First-principles data

| compound | space group | functional | result |
|---|---|---|---|
| MoS2 | P63/mmc | HSE06+D3 | calculated band gap 1.23 eV |
| NiSeO3·H2O | No. 40 | r²SCAN+U | calculated least direct gap 3.92 eV |